DFT results

Formula	Space group	Theory	Remark	ΔE_mix vs. Fd-3m Si and Fd-3m C [meV atom⁻¹]
Si3C	P-4m2	DFT-PBEsol	doubtful: the cell and its end members may not have kept one structure	235.2